| compound | symmetry | functional | result | expt. |
|---|---|---|---|---|
| Ta3Al3C | Fd-3m | r2SCAN meta-GGA | D_calc 10.45 g cm⁻³; formation energy with respect to competing phases 49 meV atom⁻¹; cohesive energy 6.50 eV/atom; electronic DOS g(EF) 0.39 per eV per atom | - |
| Ta4MoC4 | I4/m | r2SCAN meta-GGA | D_calc 13.46 g cm⁻³; formation energy with respect to competing phases -10 meV atom⁻¹; cohesive energy 8.17 eV/atom; electronic DOS g(EF) 0.24 per eV per atom | - |
| TcFe14Co | Cmmm | r2SCAN meta-GGA | D_calc 8.24 g cm⁻³; formation energy with respect to competing phases 44 meV atom⁻¹; cohesive energy 4.76 eV/atom; electronic DOS g(EF) 0.78 per eV per atom | - |
| Ca2Ir | Fm-3m | r2SCAN meta-GGA | D_calc 5.68 g cm⁻³; formation energy with respect to competing phases 140 meV atom⁻¹; cohesive energy 4.00 eV/atom; electronic DOS g(EF) 0.90 per eV per atom | - |
| Li4Ni3Ti3O7(TeO6)(TeO3) | Cm | r²SCAN+U | D_calc 4.73 g cm⁻³; formation energy with respect to competing phases 47 meV atom⁻¹ | - |
| Sc3Ru3SiP2 | P-62m | r2SCAN meta-GGA | D_calc 6.47 g cm⁻³; formation energy with respect to competing phases -78 meV atom⁻¹; cohesive energy 5.97 eV/atom; electronic DOS g(EF) 0.27 per eV per atom | - |
| scandium sesquiselenide | Fddd | r²SCAN+rVV10 | D_calc 4.55 g cm⁻³; formation energy with respect to competing phases -99 meV atom⁻¹; cohesive energy 5.28 eV/atom | density = 4.55 g/cm³ (Sc2S3 type, orthorhombic, 298 K), cohesive energy = 4.91 eV per atom (heats of formation) |
| Ni3Pt2 | Cmmm | r2SCAN meta-GGA | D_calc 14.87 g cm⁻³; formation energy with respect to competing phases 9 meV atom⁻¹; cohesive energy 5.17 eV/atom; electronic DOS g(EF) 1.13 per eV per atom | - |